DFT results

## Mn$_4$HgPb in No. 187, +1.2% equibiaxial strain in (10$\bar{1}$0)
revTPSS results
total magnetic moment per atom: 0.04 μB per atom

## Mn$_4$Co$_8$Ga$_3$Si in No. 166
GGA-PBE results
total magnetic moment per atom: 1.07 μB per atom

## Mn$_2$CuAuIn$_8$ in No. 89, -1% strain applied along the [110] axis
GGA-PBE results
total magnetic moment per atom: 0.02 μB per atom

## NaVFeF$_7$ in No. 63
PBE+U results
total magnetic moment per atom: 0.00 μB per atom

## rutile CoF$_2$, in the MnF$_2$ lattice
r2SCANh results
total magnetic moment per atom: 0.00 μB per atom

## Rb$_3$FeV$_2$O$_8$ in No. 164
r²SCAN results
total magnetic moment per atom: 0.36 μB per atom

## TiVO$_4$ in No. 7, -1.5% strain applied along the [010] axis
GGA-PBEsol results
total magnetic moment per atom: 0.17 μB per atom

## CaMnSnO$_4$ in No. 74, uniaxially strained by +3% along [100], zero transverse strain
GGA-PBE results
total magnetic moment per atom: 0.71 μB per atom

## fcc Co
PW91 results
total magnetic moment per atom: 1.67 μB per atom
experiment: saturation moment per atom 1.7 μB (close-packed cubic)

## MnCoNi4Al4 in P4mm, +3% biaxial strain in the (001) plane
GGA-PBE results
total magnetic moment per atom: 0.47 μB per atom

## Mn2GeO2, sheet
GGA-PBEsol results
total magnetic moment per atom: 1.12 μB per atom

## La₃CoPbO₈ in Cmcm
r²SCAN results
total magnetic moment per atom: 0.00 μB per atom

## Mn2Ir4HgGe in R-3m, +3% biaxial strain in the (0001) plane, other dimensions held
DFT-LDA results
total magnetic moment per atom: 1.02 μB per atom

## FeCoMnNi in Pmmm, +2% uniaxial strain along [100]
GGA-PBEsol results
total magnetic moment per atom: 1.06 μB per atom
experiment: unstrained FeCoMnNi (fcc, Fm-3m): saturation moment per atom 0.19 μB (as-cast, not at 0 K)

## CoRu in No. 65, at 6 GPa
vdW-DF-cx results
total magnetic moment per atom: 0.99 μB per atom

## FeCoNi2 in Cmmm, on the lattice of FeCoPt2
PW91 results
total magnetic moment per atom: 1.55 μB per atom